First-principles data

crystal	symmetry	system	method	result	measured
CrB-type scandium monosilicide	-	-	hybrid DFT (HSE06)	Heyd–Scuseria–Ernzerhof (HSE06) bulk modulus B 110 GPa; HSE06 shear modulus G 79 GPa; HSE06 Young's modulus 191 GPa	-
BaCa2MgSi2O8	P-3	-	DFT (r2SCAN)	total magnetic moment per atom 0.00 Bohr magnetons per atom	-
monoclinic molybdenum sesquisulfide	No. 11	-	DFT (r2SCAN)	crystal density 5.73 g/cm^3; energy above the convex hull of competing phases 63 meV per atom; cohesive energy (E_coh) 4.84 eV atom⁻¹; DOS(E_F) 0.33 per eV per atom	density 5.806 g/cm³ (monoclinic, calculated from unit cell, X-ray)
Co2Si-type distrontium germanide	-	-	evGW0	calculated band gap E_g 0.99 eV	-
CaNiGeN	P4/nmm	-	DFT (r2SCAN)	crystal density 5.23 g/cm^3; energy above the convex hull of competing phases -33 meV per atom; cohesive energy (E_coh) 4.59 eV atom⁻¹; DOS(E_F) 0.26 per eV per atom	-
monoclinic Mg₂ZnTe₃	No. 9	-	G0W0 from r2SCAN	calculated E_g,dir − E_g (G0W0, no excitonic effects) 0.00 eV	-
cubic SiP₄Se₈	No. 216	-	the RPA on formation and cohesion (on r2SCAN's orbitals)	E_coh (RPA) 2.84 eV atom⁻¹; ACFDT-RPA formation energy -0.01 eV atom⁻¹	-
trigonal CrZrSe₄	No. 156	double counting: fixed, kelvin: 600	r2SCAN+DMFT at 600 K with a fixed double counting	spectral weight on magnetic ions normalised to the total at the poorer edge of the DMFT energy gap, assigned 0 if there is no gap or a broad band sets it 0.00 %	-